Calculated properties

When Mg14TiVO16 [P4/mmm] is calculated with HSE06, the magnitude of the largest V magnetic moment within atomic spheres is 2.20 μ_B and the magnitude of the largest Ti magnetic moment within atomic spheres is 1.29 μ_B.